Computed values

Within HSE06 hybrid DFT, B11 TiAg (uniaxial ε_[110] = +2.4%, ε⊥ = 0) is found to have a lowest zone-center optical phonon frequency (negative if imaginary) of 82.60 cm-1.

rock-salt ZnSe (+3% equibiaxial strain in (001)) was studied in r2SCAN meta-GGA, where its lowest zone-center optical phonon frequency (negative if imaginary) equals -82.85 cm-1.

ZnPbPAs (space group R3m, no. 160) was studied in r2SCAN meta-GGA (remark: metallic, and in good metals electrons carry most of the heat; the lattice part leaves out scattering by electrons, so may be too high), where its lowest zone-center optical phonon frequency (negative if imaginary) equals 46.16 cm-1, its lattice thermal conductivity at 300 K, averaged over x, y and z equals 14.86 W m⁻¹ K⁻¹, its κL (⊥ c, 300 K) equals 17.87 W m⁻¹ K⁻¹, its c-axis lattice thermal conductivity at 300 K equals 8.825 W m⁻¹ K⁻¹ and its average κL at 300 K (isotopically pure) equals 15.24 W m⁻¹ K⁻¹.

HfTiCu (space group I4mm, no. 107) (-1.5% uniaxial strain parallel to [100]) was studied in DFT (PBEsol), where its lowest zone-center optical phonon frequency (negative if imaginary) equals 139.6 cm-1.

TaAlC2 (space group P4/mmm, no. 123) (with the lattice vectors of HfAlC2) was studied in r2SCAN meta-GGA, where its lowest zone-center optical phonon frequency (negative if imaginary) equals -115.4 cm-1.

Within DFT-LDA, c-BN (+1.5% [110]/[001] shear strain) is found to have a lowest zone-center optical phonon frequency (negative if imaginary) of 1057 cm-1.

YFe2S3 (space group P-3m1) was studied in DFT (PBEsol) (remark: not the ground state), where its lowest zone-center optical phonon frequency (negative if imaginary) equals -63.50 cm-1.

Mg2CdZnO4 (space group I-42m) was studied in DFT (PBEsol), where its lowest zone-center optical phonon frequency (negative if imaginary) equals 123.9 cm-1, its average high-frequency dielectric constant equals 4.196 and its static refractive index n(0) averaged over directions equals 2.049.